Calculated properties

compound  space group  functional  result
La<sub>4</sub>AgTe<sub>3</sub>  P2/c  r²SCAN+rVV10  mean Bader charge (Ag) -1.60 e; mean Bader charge (La) 1.49 e; mean Bader charge (Te) -1.45 e
Sc<sub>6</sub>C<sub>2</sub>NS<sub>3</sub>  C2/m  r2SCAN  mean Bader charge (Sc) 1.76 e; mean Bader charge (C) -2.19 e; mean Bader charge (N) -1.94 e; mean Bader charge (S) -1.42 e
Ta<sub>3</sub>Co<sub>8</sub>Al  P3m1  r2SCAN  mean Bader charge (Ta) 0.95 e; mean Bader charge (Co) -0.51 e; mean Bader charge (Al) 1.23 e
Ti2CrPtN  P4/mmm  r2SCAN  mean Bader charge (Ti) 1.58 e; mean Bader charge (Cr) 0.95 e; mean Bader charge (Pt) -2.25 e; mean Bader charge (N) -1.86 e
CaAg<sub>10</sub>Zn<sub>2</sub>  Fmmm  r2SCAN  mean Bader charge (Ca) 1.46 e; mean Bader charge (Ag) -0.18 e; mean Bader charge (Zn) 0.18 e
Sc<sub>2</sub>MgCu<sub>2</sub>Au<sub>2</sub>Al  P-4m2  r2SCAN  mean Bader charge (Sc) 1.59 e; mean Bader charge (Mg) 1.57 e; mean Bader charge (Cu) -0.88 e; mean Bader charge (Au) -2.11 e; mean Bader charge (Al) 1.22 e
Ra3Nb2S7  I4/mmm  r²SCAN+rVV10  mean Bader charge (Ra) 1.54 e; mean Bader charge (Nb) 1.90 e; mean Bader charge (S) -1.21 e
Ba2TiAs3  Cmcm  r²SCAN+rVV10  mean Bader charge (Ba) 1.31 e; mean Bader charge (Ti) 1.46 e; mean Bader charge (As) -1.36 e
SrZrSb<sub>2</sub>  R-3m  r²SCAN+rVV10  mean Bader charge (Sr) 1.37 e; mean Bader charge (Zr) 1.61 e; mean Bader charge (Sb) -1.49 e
Y<sub>3</sub>NiAl<sub>3</sub>  C2/m  r2SCAN  mean Bader charge (Y) 1.48 e; mean Bader charge (Ni) -2.51 e; mean Bader charge (Al) -0.64 e
In2Al  C2/c  r2SCAN  mean Bader charge (In) -0.07 e; mean Bader charge (Al) 0.14 e
C<sub>13</sub>H<sub>16</sub>F<sub>3</sub>NO  P-1  r²SCAN+rVV10  mean Bader charge (C) 0.29 e; mean Bader charge (H) 0.06 e; mean Bader charge (O) -1.27 e; mean Bader charge (N) -1.34 e; mean Bader charge (F) -0.68 e
Y3RhCu3  C2/m  r2SCAN  mean Bader charge (Y) 1.57 e; mean Bader charge (Rh) -1.47 e; mean Bader charge (Cu) -1.08 e
La<sub>5</sub>Ag<sub>3</sub>  P6<sub>3</sub>/mcm  r2SCAN  mean Bader charge (La) 0.93 e; mean Bader charge (Ag) -1.55 e
CuCdCr<sub>4</sub>O<sub>8</sub>  I-4m2  r²SCAN+U  mean Bader charge (Cu) 1.16 e; mean Bader charge (Cd) 1.31 e; mean Bader charge (Cr) 1.86 e; mean Bader charge (O) -1.24 e
CsLiZnCl4  P21/m  r²SCAN+rVV10  mean Bader charge (Cs) 0.88 e; mean Bader charge (Li) 0.91 e; mean Bader charge (Zn) 1.15 e; mean Bader charge (Cl) -0.74 e